Simulation summary

* ScAlPAs (space group P3m1): MACE-MPA-0 (machine-learned potential) bulk modulus 66 GPa
* ordered Ba0.5Sr0.5S0.5Te0.5 (space group R3m): DFT (PBEsol) bulk modulus 40 GPa
* PbAlPt (space group F-43m): hybrid DFT (HSE06) bulk modulus 107 GPa
* Ni8Pt2FeMn (space group C2/m): PET-OMat-S (machine-learned potential) bulk modulus 139 GPa
* RbKAsOF5 (space group Imm2): SevenNet-0+D3(BJ) (machine-learned potential) bulk modulus 19 GPa
* SnCsTe2S (space group P1): DFT (r2SCAN) bulk modulus 13 GPa
* ZnCsAs (space group P6_3/mmc): vdW-DF-cx bulk modulus 34 GPa
* CuAgLa2 (space group Amm2): MACE-MPA-0 (machine-learned potential) bulk modulus 43 GPa
* WLiNa2O3F3 (space group R3): DFT (PBEsol) bulk modulus 50 GPa
* TaLuSe4 (space group P2/c): MACE-MPA-0 (machine-learned potential) bulk modulus 53 GPa
* RuW2Ta2 (space group C2/m): PET-MAD-S 1.6 (machine-learned potential) bulk modulus 214 GPa
* BiHgCsBr3Cl3 (space group P1): MACE-MPA-0 (machine-learned potential) bulk modulus 5 GPa